First-principles data

ordered PbHg0.5Zn1.5Te3 in P3m1 by PBEsol0 → calculated bandgap energy 1.4 eV
InCu2Sb in Pmmm by HSE06 hybrid DFT → calculated bandgap energy 0.0 eV
ScGaAl2N4 in P-42m, -4.5% uniaxial strain along [001] by DD-r2SCANH → calculated bandgap energy 4.8 eV
ordered In0.4Ga0.6P0.8Sb0.2 in R3m by HSE06 hybrid DFT → calculated bandgap energy 0.4 eV